{"formula": "Zr4AuInN2", "sg": "P-6m2, No. 187", "xc": "r2SCAN", "interband ε2 (3 eV)": 13, "interband ε2 (5 eV)": 7.2}
{"formula": "Y3Pd4Sn4", "sg": "Immm", "xc": "r2SCAN", "interband ε2 (0.5 eV)": 43, "interband ε2 (0.75 eV)": 35, "interband ε2 (1 eV)": 34, "interband ε2 (1.25 eV)": 23, "interband ε2 (1.5 eV)": 20, "interband ε2 (2 eV)": 15}
{"formula": "Pt2ZrGa", "sg": "Cmcm, No. 63", "xc": "r2SCAN", "interband ε2 (3 eV)": 19, "interband ε2 (5 eV)": 10}
{"formula": "Y2Ni3AuSn4", "sg": "P-4m2, No. 115", "xc": "r2SCAN", "interband ε2 (3 eV)": 12, "interband ε2 (5 eV)": 8.9}